First-principles data

With r2SCAN, we obtain for Tc8N (P-3m1, no. 164) a reflectance (450 nm) of 65 %, a reflectance (550 nm) of 60 %, a reflectance (633 nm) of 60 % and a reflectance (650 nm) of 60 %. With r2SCAN, we obtain for MoMn5Co6 (Immm, no. 71) a plasma frequency of 3.03 eV, a rms Fermi velocity of 2.93 ×10⁵ m/s, a resistivity times mean free path of 16.9 ×10⁻¹⁶ Ω m², a lowest plasma frequency of 2.90 eV, a highest plasma frequency of 3.22 eV and a resistivity times mean free path along best axis of 14.2 ×10⁻¹⁶ Ω m². With r2SCAN, we obtain for Sc4Pd2AgZn (R-3m, no. 166) a field gradient Vzz (Pd) of 0.13 ×10²¹ V/m², a field gradient's asymmetry (Pd) of 0.00, a quadrupole coupling size (Pd) of 2.11 MHz, a highest NQR line (Pd) of 0.633 MHz, a field gradient Vzz (Ag) of -0.69 ×10²¹ V/m² and a field gradient's asymmetry (Ag) of 0.00. With r2SCAN, we obtain for Pd5Pt4Si4 (I4/m) a permittivity at 633 nm (ε1) of -3.0 and a permittivity at 633 nm (ε2) of 19. With r2SCAN, we obtain for HfMoC2 (R3m, no. 160) a bulk modulus of 294 GPa. Calculations on CoPt6Al (P4/mmm, no. 123) with r2SCAN yield a bulk modulus of 246 GPa. With r2SCAN, we obtain for La12Ru6In (Im-3, no. 204) a mean Bader basin volume (La) of 28.1 Å³, a mean Bader basin volume (Ru) of 26.5 Å³ and a mean Bader basin volume (In) of 48.4 Å³. Calculations on CaAuIn6 (P4/mmm, no. 123) with r2SCAN yield an absorption of a small sphere in water (400 to 700 nm) of 10 μm²/μm³ and an absorption of a small sphere in water (700 to 1350 nm) of 3.5 μm²/μm³.